Calculated properties

At the r²SCAN level, MgCoMo2O8 [C2/m, No. 12] shows a total magnetic moment per atom of 0.25 μ_B/atom.
According to GGA-PBE, MoRu2Co3 [P3m1, No. 156] has a total magnetic moment per atom of 0.60 μ_B/atom.
According to GGA-PBEsol, ZrCuSiAs-type LaMnAsO [P4/nmm, No. 129] (at 4 GPa) has a total magnetic moment per atom of 0.00 μ_B/atom.
According to GGA-PBEsol, Ni3Co4 [I4/mmm] has a total magnetic moment per atom of 1.19 μ_B/atom.
At the rev-vdW-DF2 level, ReSnS2Se2 [P3m1, No. 156] shows a total magnetic moment per atom of 0.15 μ_B/atom.
At the r²SCAN level, Cd2CrGe2 [Imm2, No. 44] shows a total magnetic moment per atom of 0.76 μ_B/atom.
According to PBE+D3(BJ), Mo3ReS8 [P-6m2, No. 187] has a total magnetic moment per atom of 0.02 μ_B/atom.
At the r²SCAN level, Mg2NiZn7O10 [Cm] shows a total magnetic moment per atom of 0.10 μ_B/atom.
At the GGA-PBE level, Rb3TiF6 [I4/mmm, No. 139] shows a total magnetic moment per atom of 0.10 μ_B/atom.
According to r²SCAN, V4Ni4PbSi3 [P-43m, No. 215] (remark: doubtful) has a total magnetic moment per atom of 0.33 μ_B/atom.
According to WC, MnCoSn2 [Fm-3m, No. 225] (-1.6% biaxial strain in the (111) plane) (remark: not the ground state) has a total magnetic moment per atom of 0.75 μ_B/atom.
At the PBE+U level, CrTaO4 [I41md] (+2.4% biaxial strain in the (110) plane) shows a total magnetic moment per atom of 0.50 μ_B/atom.